When dissolved Cu in ScAl in Pm-3m (rich limits set by the pure elements or spontaneous vacancies, ignoring other compounds) is calculated with RPBE on r2SCAN geometries (remark: the same calculation in r2SCAN missed its lab check; may not be converged with the cell's size; this route is in doubt), the activation energy for Sc-vacancy-mediated diffusion at equilibrium under Sc-rich conditions, referenced to the most stable site is 3.68 eV and the Q (V_Sc mechanism, equilibrium, Al-rich, from the most stable site) is 1.54 eV.